First-principles data

monoclinic Pd3IrGe4 (C2/m, no. 12) | MACE-MPA-0 (machine-learned potential) | formation energy from the elements: -0.3 eV atom⁻¹
monoclinic Ta2WMo6 (C2/m, no. 12) | DFT-HSE06 | formation energy from the elements: -0.1 eV atom⁻¹
rhombohedral Mg2PbZn2Te5 (R3m, no. 160) | PET-MAD-S 1.6 (machine-learned potential) | formation energy from the elements: -0.7 eV atom⁻¹
NbNi7 (Fm-3m) | DFT-PBEsol | formation energy from the elements: -0.1 eV atom⁻¹
CsRbPdSi2 (P3m1) | DFT-r2SCAN | formation energy from the elements: -0.1 eV atom⁻¹
hexagonal Zr3Ti3Sn2Si (P-62m, no. 189) | PET-OMat-S (machine-learned potential) | formation energy from the elements: -0.6 eV atom⁻¹
tetragonal MgAu2SiS4 (I-42m, no. 121) | N12 | formation energy from the elements: -0.4 eV atom⁻¹
orthorhombic CaYIr2Ga (Imm2, no. 44) | DFT-PBEsol | formation energy from the elements: -0.7 eV atom⁻¹